First-principles data

| Compound | Symmetry | Functional | Volume [Å³ per atom] |
|---|---|---|---|
| trigonal YScInN3 | No. 156 | PET-OMAD-S (machine-learned potential) | 13 |